Calculated properties

Crystal & Space group & System & Functional & Result & experimental value \\
\hline
AuInSeTe & R3m & - & SevenNet-0 (machine-learned potential) & bulk modulus 24 GPa & - \\
SrAl2Si2 & P-3m1 & at 6 GPa & RPBE & density of electronic states g(E) within roughly 0.2 eV on either side of the Fermi level 0.138 states/eV per atom & - \\
GdGaO3 & R3c & - & r²SCAN & net magnetic moment μ 1.40 Bohr magnetons per atom & - \\
cubic SnMg$_{2}$ & - & on the lattice of Mg2Pb & PBEsol & bulk modulus 37 GPa & unstrained SnMg2 (Fm-3m): bulk modulus 41.3 GPa (Voigt average from measured stiffnesses) \\